Computed values

[PBE+D3(BJ)] cubic Ge3N4 (I-43d, No. 220): volume = 11.6 Å³/atom
[PET-OMat-S (machine-learned potential)] monoclinic lead scandium tantalum sulfide Pb2ScTaS6 (C2/m, No. 12), +1% [100] uniaxial strain, lateral dimensions fixed: energy relative to the unstrained cell = 0.826 meV/atom, uniaxial stress, positive in tension = 1.135 GPa